Computed values

crystal & case & functional & remark & electronic energy of the tenth transition state relative to the separated reactants (Si-N breaks) [kJ/mol] \\
\hline
Si–N bond-breaking reaction of Si(NH2)3-N(SiH3)2 (a cluster representing silicon nitride) with HF and H3PO4 in water & 3 extra explicit H2O, [preassociated etchant] = 1 M, associative mechanism & ωB97M-V/SMD//B3LYP-D4 & this method missed its lab check & -156.5 \\